Zr5C4 [R-3m] by r2SCAN => formation enthalpy -0.91 eV atom⁻¹
BaTi(PO₄)₂ [P3̄m1, trigonal] by r2SCAN => magnitude of the Ti quadrupole coupling constant 1.23 MHz, highest ν_NQR(Ti) 0.264 MHz, EFG tensor eigenvalue Vzz for P -3.21 ×10²¹ V/m², EFG asymmetry (P) 0.00
Ag2SnGeS4 [Pmn21] by r2SCAN => me* (DOS) 1.5 mₑ, effective DOS Nc (T = 300 K) 4.5e+19 cm⁻³, splitting between the lowest and second-lowest conduction bands 0.05 eV, hole effective mass mh* 0.52 mₑ, m*_DOS,h 2.2 mₑ, 300 K effective density of valence-band states NV 8e+19 cm⁻³
TlP₃O₉ [Cc, monoclinic] by r2SCAN => splitting of the top two valence bands 0.00 eV